First-principles data

Sr₅Zn₅Ga₂ (C2/m) was studied in r²SCAN, where its average Sr Bader charge equals 1.30 e, its average Zn Bader charge equals -0.91 e and its average Ga Bader charge equals -0.98 e. Ba₂Bi₄Sb (I4/mmm) was studied in r2SCAN+rVV10, where its average Ba Bader charge equals 1.22 e, its average Bi Bader charge equals -0.46 e and its average Sb Bader charge equals -0.60 e. BaSrAgIn (Amm2) was studied in r²SCAN, where its average Ba Bader charge equals 1.12 e, its average Sr Bader charge equals 1.27 e, its average Ag Bader charge equals -1.19 e and its average In Bader charge equals -1.21 e. Sr₂Mg₂As₃ (C2/m) was studied in r2SCAN+rVV10, where its average Sr Bader charge equals 1.43 e, its average Mg Bader charge equals 1.58 e and its average As Bader charge equals -2.00 e. Within r²SCAN, Sm₄Pd₄Si₃ (C2/c) is found to have an average Sm Bader charge of 1.50 e, an average Pd Bader charge of -1.09 e and an average Si Bader charge of -0.54 e. Within r2SCAN+U, Li₂NiMn₂O₆ (Cmce) is found to have an average Li Bader charge of 0.91 e, an average Ni Bader charge of 1.32 e, an average Mn Bader charge of 1.97 e and an average O Bader charge of -1.18 e. Within r²SCAN, Rh₄Ir₅ (I4/mmm) is found to have an average Rh Bader charge of 0.09 e and an average Ir Bader charge of -0.07 e. Hf₂Pd₃Cu₄ (C2/m) was studied in r²SCAN, where its average Hf Bader charge equals 1.72 e, its average Pd Bader charge equals -0.80 e and its average Cu Bader charge equals -0.26 e. MgW₂O₆ (Pmn2₁) was studied in r2SCAN+U, where its average Mg Bader charge equals 1.77 e, its average W Bader charge equals 2.91 e and its average O Bader charge equals -1.26 e. AsTe (Fm3̄m) was studied in r2SCAN+rVV10, where its average As Bader charge equals -0.07 e and its average Te Bader charge equals 0.07 e. BaCaMgZn (F-43m) was studied in r²SCAN, where its average Ba Bader charge equals 0.89 e, its average Ca Bader charge equals 1.23 e, its average Mg Bader charge equals -0.79 e and its average Zn Bader charge equals -1.33 e. Na₃Cr₂ZrTe₆ (C2/m) was studied in r2SCAN+rVV10, where its average Na Bader charge equals 0.84 e, its average Cr Bader charge equals 1.03 e, its average Zr Bader charge equals 1.84 e and its average Te Bader charge equals -1.07 e.